Compound, Space group, Functional, Density of states within about 0.4 eV of the Fermi level [states/eV per atom], Shear modulus (Hill average) [GPa], Young's modulus (Hill average) [GPa], Poisson's ratio (Hill average), Longitudinal speed of sound in a polycrystal [km/s], Transverse speed of sound in a polycrystal [km/s]
monoclinic NbW3Mo6, No. 11, DFT-PBEsol, 0.532, 128.1, 333.7, 0.303, 5.910, 3.142